When Ag5ScSe4 (C2/m) is calculated with DFT-r2SCAN, the cell volume per atom is 21.2 Å³ per atom.
When Sr2GdTaO6 (C2/m) is calculated with DFT-r2SCAN, the cell volume per atom is 14.4 Å³ per atom.
We ran r2SCAN+rVV10 on CsAgZrSeS2 (P21/m) and found that its cell volume per atom is 26.4 Å³ per atom.
When BaScBSe4 (P21/m) is calculated with DFT-r2SCAN, the cell volume per atom is 24.3 Å³ per atom.